DFT results

GGA-PBEsol run on Cs2FCl (R-3m, No. 166), +2.4% biaxial strain in (0001), no Poisson relaxation (remark: without LO-TO splitting) finished: top optical phonon = 162 cm⁻¹
GFN1-xTB (tight binding) run on Al6P5As (P3m1, No. 156) (remark: without LO-TO splitting) finished: top optical phonon = 428 cm⁻¹
MACE-MPA-0 (machine-learned potential) run on YCuNi4 (Cmmm) (remark: without LO-TO splitting) finished: top optical phonon = 289 cm⁻¹
PET-OMat-S+D3(BJ) (machine-learned potential) run on CaMg2AsBi (P3m1, No. 156) (remark: without LO-TO splitting) finished: top optical phonon = 264 cm⁻¹
GGA-PBE run on L12 Pd3Sc (remark: without LO-TO splitting) finished: top optical phonon = 199 cm⁻¹
MACE-MPA-0 (machine-learned potential) run on ordered Hf0.5Zr0.5NbN2 (Pmm2, No. 25) (remark: without LO-TO splitting) finished: top optical phonon = 637 cm⁻¹
r²SCAN run on Hg2SSe (R-3m) (remark: without LO-TO splitting) finished: top optical phonon = 188 cm⁻¹
GGA-PBE run on BiBaLi (P-62m, No. 189), +2% uniaxial deformation along [0001] (remark: without LO-TO splitting) finished: top optical phonon = 239 cm⁻¹
PET-OMAD-S (machine-learned potential) run on Cd3Pd (Pm-3m, No. 221), +3% uniaxial deformation along [001] (remark: without LO-TO splitting) finished: top optical phonon = 163 cm⁻¹
GGA-PBE run on B2 AlRu (Pm-3m, No. 221), under biaxial strain of +3% in the (001) plane (remark: without LO-TO splitting) finished: top optical phonon = 292 cm⁻¹
MACE-MPA-0 (machine-learned potential) run on Ag2BiAsO6 (R3) (remark: doubtful: it relaxed to a cell whose proportions differ from the given one's by over 8%; without LO-TO splitting) finished: top optical phonon = 539 cm⁻¹
PBE+D3(BJ) run on InTe (C2/m, No. 12), -4.5% biaxial strain in (001), no Poisson relaxation (remark: without LO-TO splitting) finished: top optical phonon = 208 cm⁻¹
SevenNet-l3i5 (machine-learned potential) run on CoNiGeSi (Pmn21) (remark: without LO-TO splitting) finished: top optical phonon = 386 cm⁻¹
GGA-PBEsol run on Li2AgAl (F-43m) (remark: without LO-TO splitting) finished: top optical phonon = 405 cm⁻¹
PET-OMat-S (machine-learned potential) run on TaSi4C5 (P3m1, No. 156) (remark: without LO-TO splitting) finished: top optical phonon = 848 cm⁻¹
GGA-PBEsol run on AlBi2ScO6 (R3, No. 146) (remark: without LO-TO splitting) finished: top optical phonon = 589 cm⁻¹